Computed values

formula; system; functional; remark; result
free pair of neutral selenium and barium atoms; energies in the center-of-mass system, classical scattering by the repulsive branch of the lowest state identified; scalar-relativistic LDA; not checked against measurements; "momentum-transfer cross section at 100 eV 5.38 Å²; momentum-transfer cross section at 300 eV 3.30 Å²; momentum-transfer cross section at 1000 eV 1.79 Å²; momentum-transfer cross section at 3000 eV 0.938 Å²"
free pair of neutral palladium and osmium atoms; energies in the center-of-mass system, classical scattering by the repulsive branch of the lowest state identified; scalar-relativistic ωB97M-V; not checked against measurements; "momentum-transfer cross section at 100 eV 4.98 Å²; momentum-transfer cross section at 300 eV 3.35 Å²; momentum-transfer cross section at 1000 eV 2.01 Å²; momentum-transfer cross section at 3000 eV 1.14 Å²"
an isolated pair of neutral Sr and Pd atoms; lowest electronic state found, classical scattering by the repulsive part of the potential, by centre-of-mass energy; scalar-relativistic LDA; not checked against measurements; "momentum-transfer cross section at 100 eV 4.58 Å²; momentum-transfer cross section at 300 eV 3.02 Å²; momentum-transfer cross section at 1000 eV 1.74 Å²; momentum-transfer cross section at 3000 eV 0.911 Å²"
free pair of neutral magnesium and lanthanum atoms; energies in the center-of-mass system, classical scattering by the repulsive branch of the lowest state identified; scalar-relativistic CCSD(T); "not checked against measurements; less sure, as one determinant describes the pair poorly"; "momentum-transfer cross section at 100 eV 4.37 Å²; momentum-transfer cross section at 300 eV 2.37 Å²; momentum-transfer cross section at 1000 eV 1.18 Å²; momentum-transfer cross section at 3000 eV 0.557 Å²"
free pair of neutral krypton and molybdenum atoms; energies in the center-of-mass system, classical scattering by the repulsive branch of the lowest state identified; scalar-relativistic LDA; not checked against measurements; "momentum-transfer cross section at 100 eV 4.82 Å²; momentum-transfer cross section at 300 eV 3.02 Å²; momentum-transfer cross section at 1000 eV 1.60 Å²; momentum-transfer cross section at 3000 eV 0.839 Å²"
an isolated pair of neutral S and In atoms; lowest electronic state found, classical scattering by the repulsive part of the potential, by centre-of-mass energy; scalar-relativistic ωB97M-V; not checked against measurements; "momentum-transfer cross section at 100 eV 4.00 Å²; momentum-transfer cross section at 300 eV 2.43 Å²; momentum-transfer cross section at 1000 eV 1.29 Å²"
free pair of neutral fluorine and germanium atoms; energies in the center-of-mass system, classical scattering by the repulsive branch of the lowest state identified; scalar-relativistic r2SCAN; not checked against measurements; "momentum-transfer cross section at 100 eV 2.53 Å²; momentum-transfer cross section at 300 eV 1.51 Å²; momentum-transfer cross section at 1000 eV 0.710 Å²; momentum-transfer cross section at 3000 eV 0.322 Å²"
free pair of neutral fluorine and platinum atoms; energies in the center-of-mass system, classical scattering by the repulsive branch of the lowest state identified; scalar-relativistic r2SCAN; not checked against measurements; "momentum-transfer cross section at 100 eV 3.10 Å²; momentum-transfer cross section at 300 eV 1.92 Å²; momentum-transfer cross section at 1000 eV 1.02 Å²; momentum-transfer cross section at 3000 eV 0.503 Å²"
free pair of neutral indium and xenon atoms; energies in the center-of-mass system, classical scattering by the repulsive branch of the lowest state identified; scalar-relativistic LDA; not checked against measurements; "momentum-transfer cross section at 100 eV 5.81 Å²; momentum-transfer cross section at 300 eV 3.69 Å²; momentum-transfer cross section at 1000 eV 2.09 Å²; momentum-transfer cross section at 3000 eV 1.12 Å²"
free pair of neutral aluminum and tin atoms; energies in the center-of-mass system, classical scattering by the repulsive branch of the lowest state identified; scalar-relativistic r2SCAN; not checked against measurements; "momentum-transfer cross section at 100 eV 3.83 Å²; momentum-transfer cross section at 300 eV 2.32 Å²; momentum-transfer cross section at 1000 eV 1.18 Å²"
free pair of neutral boron and platinum atoms; energies in the center-of-mass system, classical scattering by the repulsive branch of the lowest state identified; scalar-relativistic ωB97M-V; not checked against measurements; "momentum-transfer cross section at 100 eV 2.52 Å²; momentum-transfer cross section at 300 eV 1.53 Å²; momentum-transfer cross section at 1000 eV 0.742 Å²; momentum-transfer cross section at 3000 eV 0.339 Å²"
free pair of neutral fluorine and iodine atoms; energies in the center-of-mass system, classical scattering by the repulsive branch of the lowest state identified; scalar-relativistic Hartree-Fock; not checked against measurements; "momentum-transfer cross section at 100 eV 3.28 Å²; momentum-transfer cross section at 300 eV 2.03 Å²; momentum-transfer cross section at 1000 eV 0.985 Å²; momentum-transfer cross section at 3000 eV 0.456 Å²"
an isolated pair of neutral He and La atoms; lowest electronic state found, classical scattering by the repulsive part of the potential, by centre-of-mass energy; scalar-relativistic r2SCAN; not checked against measurements; "momentum-transfer cross section at 100 eV 1.96 Å²; momentum-transfer cross section at 300 eV 0.988 Å²; momentum-transfer cross section at 1000 eV 0.393 Å²; momentum-transfer cross section at 3000 eV 0.148 Å²"
free pair of neutral silicon and tantalum atoms; energies in the center-of-mass system, classical scattering by the repulsive branch of the lowest state identified; scalar-relativistic MP2; "not checked against measurements; less sure, as one determinant describes the pair poorly"; "momentum-transfer cross section at 100 eV 3.92 Å²; momentum-transfer cross section at 300 eV 2.41 Å²; momentum-transfer cross section at 1000 eV 1.24 Å²"
free pair of neutral gallium and ruthenium atoms; energies in the center-of-mass system, classical scattering by the repulsive branch of the lowest state identified; scalar-relativistic PBE0; not checked against measurements; "momentum-transfer cross section at 100 eV 4.23 Å²; momentum-transfer cross section at 300 eV 2.66 Å²; momentum-transfer cross section at 1000 eV 1.45 Å²; momentum-transfer cross section at 3000 eV 0.790 Å²"
free pair of neutral tin and hafnium atoms; energies in the center-of-mass system, classical scattering by the repulsive branch of the lowest state identified; scalar-relativistic ωB97M-V; not checked against measurements; "momentum-transfer cross section at 100 eV 5.56 Å²; momentum-transfer cross section at 300 eV 3.55 Å²; momentum-transfer cross section at 1000 eV 2.03 Å²; momentum-transfer cross section at 3000 eV 1.14 Å²"
an isolated pair of neutral Be and W atoms; lowest electronic state found, classical scattering by the repulsive part of the potential, by centre-of-mass energy; scalar-relativistic ωB97M-V; not checked against measurements; "momentum-transfer cross section at 100 eV 2.35 Å²; momentum-transfer cross section at 300 eV 1.33 Å²; momentum-transfer cross section at 1000 eV 0.621 Å²; momentum-transfer cross section at 3000 eV 0.274 Å²"
free pair of neutral antimony and thallium atoms; energies in the center-of-mass system, classical scattering by the repulsive branch of the lowest state identified; scalar-relativistic MP2; not checked against measurements; "momentum-transfer cross section at 100 eV 5.85 Å²; momentum-transfer cross section at 300 eV 3.92 Å²"
free pair of neutral fluorine and cobalt atoms; energies in the center-of-mass system, classical scattering by the repulsive branch of the lowest state identified; scalar-relativistic CCSD(T); not checked against measurements; "momentum-transfer cross section at 100 eV 2.22 Å²; momentum-transfer cross section at 300 eV 1.26 Å²; momentum-transfer cross section at 1000 eV 0.624 Å²; momentum-transfer cross section at 3000 eV 0.283 Å²"
free pair of neutral cobalt and molybdenum atoms; energies in the center-of-mass system, classical scattering by the repulsive branch of the lowest state identified; scalar-relativistic r2SCAN; not checked against measurements; "momentum-transfer cross section at 100 eV 3.59 Å²; momentum-transfer cross section at 300 eV 2.34 Å²; momentum-transfer cross section at 1000 eV 1.36 Å²; momentum-transfer cross section at 3000 eV 0.726 Å²"
free pair of neutral chlorine and lutetium atoms; energies in the center-of-mass system, classical scattering by the repulsive branch of the lowest state identified; scalar-relativistic ωB97M-V; not checked against measurements; "momentum-transfer cross section at 100 eV 4.15 Å²; momentum-transfer cross section at 300 eV 2.53 Å²; momentum-transfer cross section at 1000 eV 1.33 Å²; momentum-transfer cross section at 3000 eV 0.688 Å²"
an isolated pair of neutral S and Y atoms; lowest electronic state found, classical scattering by the repulsive part of the potential, by centre-of-mass energy; scalar-relativistic r2SCAN; not checked against measurements; "momentum-transfer cross section at 100 eV 4.02 Å²; momentum-transfer cross section at 300 eV 2.40 Å²; momentum-transfer cross section at 1000 eV 1.15 Å²; momentum-transfer cross section at 3000 eV 0.549 Å²"
free pair of neutral titanium and iodine atoms; energies in the center-of-mass system, classical scattering by the repulsive branch of the lowest state identified; scalar-relativistic Hartree-Fock; not checked against measurements; "momentum-transfer cross section at 100 eV 5.01 Å²; momentum-transfer cross section at 300 eV 2.99 Å²; momentum-transfer cross section at 1000 eV 1.50 Å²; momentum-transfer cross section at 3000 eV 0.759 Å²"
an isolated pair of neutral Al and Ba atoms; lowest electronic state found, classical scattering by the repulsive part of the potential, by centre-of-mass energy; scalar-relativistic MP2; "not checked against measurements; less sure, as one determinant describes the pair poorly"; momentum-transfer cross section at 3000 eV 0.586 Å²
free pair of neutral beryllium and arsenic atoms; energies in the center-of-mass system, classical scattering by the repulsive branch of the lowest state identified; scalar-relativistic MP2; not checked against measurements; "momentum-transfer cross section at 100 eV 1.98 Å²; momentum-transfer cross section at 300 eV 1.03 Å²; momentum-transfer cross section at 1000 eV 0.440 Å²; momentum-transfer cross section at 3000 eV 0.169 Å²"
an isolated pair of neutral Sc and Br atoms; lowest electronic state found, classical scattering by the repulsive part of the potential, by centre-of-mass energy; scalar-relativistic r2SCAN; not checked against measurements; "momentum-transfer cross section at 100 eV 4.12 Å²; momentum-transfer cross section at 300 eV 2.44 Å²; momentum-transfer cross section at 1000 eV 1.19 Å²; momentum-transfer cross section at 3000 eV 0.587 Å²"
free pair of neutral gallium and germanium atoms; energies in the center-of-mass system, classical scattering by the repulsive branch of the lowest state identified; scalar-relativistic CCSD(T); not checked against measurements; "momentum-transfer cross section at 100 eV 3.66 Å²; momentum-transfer cross section at 300 eV 2.34 Å²"
an isolated pair of neutral Ca and Xe atoms; lowest electronic state found, classical scattering by the repulsive part of the potential, by centre-of-mass energy; scalar-relativistic r2SCAN; not checked against measurements; "momentum-transfer cross section at 100 eV 5.29 Å²; momentum-transfer cross section at 300 eV 3.04 Å²; momentum-transfer cross section at 1000 eV 1.48 Å²; momentum-transfer cross section at 3000 eV 0.734 Å²"
free pair of neutral beryllium and rhenium atoms; energies in the center-of-mass system, classical scattering by the repulsive branch of the lowest state identified; scalar-relativistic PBE0; not checked against measurements; "momentum-transfer cross section at 100 eV 2.36 Å²; momentum-transfer cross section at 300 eV 1.33 Å²; momentum-transfer cross section at 1000 eV 0.626 Å²; momentum-transfer cross section at 3000 eV 0.277 Å²"
free pair of neutral hydrogen and chromium atoms; energies in the center-of-mass system, classical scattering by the repulsive branch of the lowest state identified; scalar-relativistic Hartree-Fock; not checked against measurements; "momentum-transfer cross section at 100 eV 0.792 Å²; momentum-transfer cross section at 300 eV 0.357 Å²; momentum-transfer cross section at 1000 eV 0.117 Å²; momentum-transfer cross section at 3000 eV 0.0323 Å²"
free pair of neutral phosphorus and rhodium atoms; energies in the center-of-mass system, classical scattering by the repulsive branch of the lowest state identified; scalar-relativistic PBE0; not checked against measurements; "momentum-transfer cross section at 100 eV 3.59 Å²; momentum-transfer cross section at 300 eV 2.29 Å²; momentum-transfer cross section at 1000 eV 1.17 Å²; momentum-transfer cross section at 3000 eV 0.567 Å²"
an isolated pair of neutral Ba and Ta atoms; lowest electronic state found, classical scattering by the repulsive part of the potential, by centre-of-mass energy; scalar-relativistic MP2; "not checked against measurements; less sure, as one determinant describes the pair poorly"; "momentum-transfer cross section at 100 eV 5.81 Å²; momentum-transfer cross section at 300 eV 3.77 Å²; momentum-transfer cross section at 1000 eV 2.16 Å²"